DFT results

[HSE06] Na5HF4 (C2/m): minimum first-shell distance around Na = 2.314 angstrom, maximum distance from Na to its first-shell neighbors = 2.358 angstrom
[PBEsol] TaSiC2 (Pmm2): density of electronic states g(E) within roughly 0.2 eV on either side of the Fermi level = 0.334 states/eV per atom, avg. Fermi velocity vF = 4.392 10⁵ m/s